First-principles data

We ran HSE on V substituting for Si in monoclinic Cu2SiS3 (Cc) (1 in 6) (remark: doubtful: it includes the strain energy of another functional's geometry) and found that its substitution energy is -0.76 eV.
We ran r2SCAN+SOC on W substituting for Ti in TiCuSn4 (P4/mcc) (1 in 4) and found that its substitution energy is 1.06 eV.
When In replacing Pb (In_Pb) in intermetallic Rb2CdPb (No. 63) (1 in 8) is calculated with r²SCAN, the substitution energy is 0.68 eV.
We ran rVV10 on W replacing Al (W_Al) (site 2 of 2) in D022 Al3Nb (1 in 27) (remark: doubtful: it includes the strain energy of another functional's geometry) and found that its substitution energy is 2.52 eV.
We ran r2SCAN+rVV10 on Co replacing Rh (Co_Rh) in intermetallic IrRh3 (No. 221) (1 in 24) (remark: doubtful: it includes the strain energy of another functional's geometry) and found that its substitution energy is 0.16 eV.
When Mg replacing Ge (Mg_Ge) in Bi4Ge3O12 (No. 220) (1 in 6) is calculated with SevenNet-l3i5 (machine-learned potential), the substitution energy is 1.62 eV.
We ran HSE on Na replacing Ca (Na_Ca) in calcium gallium oxide (CaGa2O4) (No. 227) (1 in 4) (remark: doubtful: it includes the strain energy of another functional's geometry) and found that its substitution energy is 5.15 eV.
We ran GGA-PBEsol on Na replacing Sr (Na_Sr) in intermetallic Sr2Zn7Al (No. 21) (1 in 6) and found that its substitution energy is 1.45 eV.
When Sn substituting for In (next to 2 As and 2 P) in In2Ga4P3As3 (P1) (1 in 4) is calculated with HSE (remark: doubtful: it includes the strain energy of another functional's geometry), the substitution energy is 1.45 eV.
When Hf replacing Zr (Hf_Zr) in intermetallic YZrCo2 (No. 123) (1 in 8) is calculated with r²SCAN, the substitution energy is -0.10 eV.
We ran HSE on B substituting for C in Mn2FeGaC (P2/m) (1 in 6) (remark: doubtful: it includes the strain energy of another functional's geometry) and found that its substitution energy is 0.00 eV.
We ran r2SCAN+rVV10 on Pb replacing Bi (Pb_Bi) in zinc bismuth oxide (ZnBi2O4) (No. 12) (1 in 8) (remark: doubtful: it includes the strain energy of another functional's geometry) and found that its substitution energy is 1.29 eV.
We ran MACE-MPA-0 (machine-learned potential) on Ag replacing Ge (Ag_Ge) in chalcopyrite CdGeAs2 (1 in 8) and found that its substitution energy is 1.27 eV.
We ran GGA-PBEsol on Cd replacing In (Cd_In) in hafnium zinc indium carbide (Hf4ZnInC2) (No. 187) (1 in 4) and found that its substitution energy is 0.71 eV.
When Au replacing W (Au_W) in tungsten carbide (W2C) (No. 162) (1 in 18) is calculated with r2SCAN+SOC, the substitution energy is 2.55 eV.
We ran HSE on Zr replacing Ti (Zr_Ti) in intermetallic TiRuAl5 (No. 123) (1 in 4) and found that its substitution energy is -0.61 eV.
When Pd substituting for Ru in Mo2RuAl5 (P4/mmm) (1 in 4) is calculated with optB88-vdW (remark: doubtful: it includes the strain energy of another functional's geometry), the substitution energy is -0.84 eV.
We ran vdW-DF-C09 on Hg replacing Cd (Hg_Cd) in yttrium cadmium germanide (Y2CdGe2) (No. 127) (1 in 6) (remark: doubtful: it includes the strain energy of another functional's geometry) and found that its substitution energy is -0.25 eV.
When Fe replacing vanadium (Fe_V) in francium vanadium bromide (Fr2VBr6) (No. 225) (1 in 4) is calculated with GGA-PBEsol (remark: doubtful), the substitution energy is 2.43 eV.
When Ta substituting for Bi in rhombohedral BiAlO3 (R3c) (1 in 8) is calculated with GGA-PBEsol (remark: doubtful: two programs disagree under PBEsol), the substitution energy is 0.37 eV.
When Pb replacing Al (Pb_Al) in intermetallic LaYAl2 (No. 123) (1 in 16) is calculated with HSE, the substitution energy is -0.03 eV.
We ran r²SCAN on In substituting for Sn (4-fold site) in La2Cu4AlSn3 (C222) (1 in 9) and found that its substitution energy is 0.19 eV.
We ran r²SCAN on Ti replacing Nb (Ti_Nb) in potassium tantalum niobium oxide (K2TaNbO6) (No. 8) (1 in 4) and found that its substitution energy is 1.63 eV.
We ran r2SCAN+D3(BJ) on Li substituting for Ta (site 2 of 2) in 4Hb-TaS2 (P63/mmc) (1 in 12) and found that its substitution energy is 2.64 eV.
When P replacing Te (P_Te) (next to 1 Ca and 5 La) in calcium lanthanum telluride (CaLa4Te5) (No. 87) (1 in 15) is calculated with MS-PBEl (remark: doubtful: it includes the strain energy of another functional's geometry), the substitution energy is -0.29 eV.
We ran MACE-MPA-0 (machine-learned potential) on Ti substituting for Se in TeSeO4 (Cc) (1 in 4) and found that its substitution energy is -6.50 eV.
We ran HSE06+D3(BJ) on Se replacing I (Se_I) in zirconium vanadium iodide (ZrVI6) (No. 162) (1 in 18) (remark: not the ground state; doubtful: it includes the strain energy of another functional's geometry) and found that its substitution energy is 1.26 eV.
We ran GGA-PBEsol on Ga replacing In (Ga_In) (site 1 of 3) in intermetallic Y2PdIn8 (No. 123) (1 in 24) and found that its substitution energy is 0.00 eV.
We ran r2SCAN+D3(BJ)+SOC on Se replacing C (Se_C) (site 2 of 2) in Hf8C3N2 (No. 12) (1 in 6) (remark: doubtful: it includes the strain energy of another functional's geometry) and found that its substitution energy is 2.71 eV.
We ran r²SCAN on Te substituting for S (site 2 of 4) in a sheet of TaMo3S4Se4 (1 in 12) and found that its substitution energy is 1.17 eV.
We ran PET-OMAD-S (machine-learned potential) on Ga replacing In (Ga_In) (site 1 of 4) in indium aluminum arsenide (In2AlAs3) (No. 1) (1 in 12) and found that its substitution energy is -0.25 eV.
When Pt replacing Co (Pt_Co) in intermetallic Ru3CoRh2Al6 (No. 65) (1 in 4) is calculated with SOGGA, the substitution energy is -1.27 eV.